Task: estimate the linear response in PBEsol result for TlSnS2 [P-3m1].
Answer: electron-phonon interaction constant λ 1.33

Q: What does r2SCAN+U give for Cs2AgNiF6 [I4/mmm]?
A: The maximum magnetic moment on an individual atom is 1.64 μ_B, the μ0M is 0.07 T and the FM stabilisation energy against the most favourable competing order is 1.2 meV per magnetic atom.

Q: What does evGW0 from r2SCAN give for Sr2BN2Cl [Pnma]?
A: The evGW0 direct band gap is 5.13 eV.

Task: estimate the DFT (r2SCAN) result for ordered CoSb1.25As0.75 [P1].
Answer: V/N 18.3 Å³/atom